Calculated properties

1. Na6HgO4 (P63mc): DFT-r2SCAN shortest Hg–O distance 2.18 angstrom, shortest Na–O distance 2.24 angstrom
2. C12H9Br2O4P (Pc): r2SCAN+rVV10 shortest H–O distance 1.07 angstrom, shortest C–H distance 1.08 angstrom, smallest carbon–carbon separation d_min 1.39 angstrom, shortest C–O distance 1.39 angstrom, shortest P–O distance 1.48 angstrom, shortest C–Br distance 1.89 angstrom
3. ScCr2B2 (I4/mmm): DFT-r2SCAN smallest boron–boron separation d_min 1.80 angstrom, shortest Cr–B distance 2.24 angstrom, shortest Sc–B distance 2.52 angstrom
4. CsPbBiCl6 (P312): r2SCAN+rVV10 shortest Bi–Cl distance 2.72 angstrom, shortest Pb–Cl distance 2.89 angstrom, shortest Cs–Cl distance 3.43 angstrom
5. HgZr2Br4 (C2/m): r2SCAN+rVV10 shortest Zr–Br distance 2.75 angstrom, smallest mercury–mercury separation d_min 3.46 angstrom
6. orthorhombic Ni4B3: DFT-r2SCAN smallest boron–boron separation d_min 1.78 angstrom, shortest Ni–B distance 2.01 angstrom
7. Ca3ThZr2N6 (C2/m): DFT-r2SCAN shortest Zr–N distance 2.29 angstrom, shortest Th–N distance 2.42 angstrom, shortest Ca–N distance 2.44 angstrom
8. La4BiNTe (Cmcm): r2SCAN+rVV10 shortest La–N distance 2.24 angstrom, shortest La–Te distance 3.32 angstrom, shortest La–Bi distance 3.40 angstrom